With r²SCAN, we obtain for Ti<sub>3</sub>VGa<sub>2</sub> [Cmmm, No. 65] a magnetic moment on the vanadium atom of 1.55 μB.
Calculations on RbCuTiTe<sub>2</sub>Se [P2<sub>1</sub>/m, No. 11] with r2SCAN+rVV10 yield a magnetic moment on the titanium atom of 0.10 μB.
Calculations on CaAmV<sub>2</sub>O<sub>8</sub> [I-4m2, No. 119] with r²SCAN yield a magnetic moment on the americium atom of 4.67 μB.
Calculations on MoFe<sub>2</sub>GaN [P4/mmm, No. 123] with r²SCAN yield a magnetic moment on the molybdenum atom of -0.20 μB, a magnetic moment on the iron atom of 2.15 μB and a magnetic moment on the gallium atom of -0.07 μB.
Calculations on RbMnH<sub>4</sub> [C2/m, No. 12] with r²SCAN yield a magnetic moment on the manganese atom of 2.48 μB.
With r2SCAN+U, we obtain for PbMn7O12 [Im-3] a magnetic moment on the oxygen atom of -0.05 μB.
With r²SCAN, we obtain for Y2Ta4Al3C3 [C2/c] a magnetic moment on the yttrium atom of 0.05 μB.
Calculations on FeRu<sub>3</sub>O<sub>6</sub> [Cmmm, No. 65] with r2SCAN+U yield a magnetic moment on the iron atom of 3.47 μB.
With r²SCAN, we obtain for Ti6Mn5In [Immm] a magnetic moment on the indium atom of -0.05 μB.
With r²SCAN, we obtain for MnRh<sub>4</sub>AuGa<sub>2</sub> [P4/mmm, No. 123] a magnetic moment on the manganese atom of 3.86 μB, a magnetic moment on the rhodium atom of 0.41 μB and a magnetic moment on the gold atom of 0.08 μB.
With r²SCAN, we obtain for Y<sub>3</sub>ZrFe<sub>8</sub> [R3m, No. 160] a magnetic moment on the zirconium atom of -1.01 μB.
With r2SCAN+U, we obtain for Sr<sub>3</sub>NiIr<sub>2</sub>O<sub>9</sub> [P-3m1, No. 164] a magnetic moment on the nickel atom of 1.71 μB and a magnetic moment on the iridium atom of 0.86 μB.
With r2SCAN+U, we obtain for CsSrUBr<sub>6</sub> [P-31c, No. 163] a magnetic moment on the uranium atom of 2.79 μB.
With r²SCAN, we obtain for Nb<sub>2</sub>CrFe [P4/mmm, No. 123] a magnetic moment on the niobium atom of -0.38 μB, a magnetic moment on the chromium atom of 0.56 μB and a magnetic moment on the iron atom of 1.90 μB.
Calculations on Fe<sub>2</sub>CoPt<sub>3</sub> [Cmmm, No. 65] with r²SCAN yield a magnetic moment on the cobalt atom of 2.17 μB.
Calculations on Co<sub>3</sub>Al [Fm-3m, No. 225] with r²SCAN yield a magnetic moment on the aluminum atom of -0.05 μB.
Calculations on Tl<sub>2</sub>BaMnCl<sub>6</sub> [P2<sub>1</sub>/c, No. 14] with r2SCAN+U+rVV10 yield a magnetic moment on the manganese atom of 4.50 μB.
Calculations on Cs<sub>13</sub>Nb<sub>2</sub>In<sub>6</sub>As<sub>10</sub> [P-1, No. 2] with r2SCAN+rVV10 yield a magnetic moment on the niobium atom of 0.04 μB.
Calculations on Sc<sub>2</sub>TiNbGe<sub>2</sub> [P-4m2, No. 115] with r²SCAN yield a magnetic moment on the scandium atom of 0.12 μB and a magnetic moment on the niobium atom of 0.04 μB.
Calculations on LiGd2RhO6 [P21/c] with r²SCAN yield a magnetic moment on the gadolinium atom of 6.84 μB and a magnetic moment on the rhodium atom of -0.88 μB.
Calculations on AuCr<sub>4</sub>Se<sub>8</sub> [F-43m, No. 216] with r²SCAN yield a magnetic moment on the gold atom of -0.10 μB and a magnetic moment on the chromium atom of 2.79 μB.
With r²SCAN, we obtain for rhombohedral Ba2EuO6Ta [R-3, rhombohedral] a magnetic moment on the europium atom of 5.92 μB.
Calculations on Rb2NaPuCl6 [P21/c] with r2SCAN+rVV10 yield a magnetic moment on the plutonium atom of 4.70 μB.
With r²SCAN, we obtain for Ba3Sr3AgZn2 [P-62m] a magnetic moment on the silver atom of 0.06 μB and a magnetic moment on the zinc atom of -0.10 μB.